First-principles data

GGA-PBEsol run on NaPF₄ (Cmcm, orthorhombic) finished: average electron effective mass = 1.45 m₀
TPSS run on CsHgAs₃O₆ (R3, rhombohedral), +2% biaxial strain in the (0001) plane, other dimensions held (remark: doubtful) finished: average electron effective mass = 1.13 m₀
LDA run on LiAuS2 (Pnnm) finished: average electron effective mass = 0.69 m₀
GGA-PBE run on tetragonal BaTiO3 (P4mm), +2.4% biaxial strain in the (110) plane, other dimensions held (remark: doubtful) finished: average electron effective mass = 0.71 m₀; vs measured: unstrained BaTiO3 (P4mm): electron mass = 6.5 m_e
r²SCAN run on ordered K₀.₅Na₀.₅Br (P-3m1, trigonal), on the lattice of KAgBr2 finished: average electron effective mass = 0.35 m₀
GGA-PBEsol run on SrCaPt₃O₈ (R3m, rhombohedral) finished: average electron effective mass = 1.50 m₀
GGA-PBEsol run on CrMoO6, sheet, +1% biaxial strain in its plane finished: average electron effective mass = 0.99 m₀
GGA-PBE run on K₂TeCl₃Br₃ (R3m, rhombohedral) (remark: doubtful) finished: average electron effective mass = 0.44 m₀